DFT results

gas-phase protolysis SiH(N(CH3)2)(OH)2 + H2O → Si(N(CH3)2)(OH)3 + H2 by ωB97X-D3(BJ) → entropy of the singlet transition state relative to the separated reactants at 298 K and 1 bar -169.4 J/(mol K), ΔZPE‡ (singlet, relative to separated reactants) 1.5 kJ mol⁻¹